crystal & method & ΔE vs. initial structure [eV] \\
\hline
Si: the Si(001) surface with 2 N, 1 O and 1 H added, and 1 Si removed, structure b2fb27 & r2SCAN meta-GGA & -2.01 \\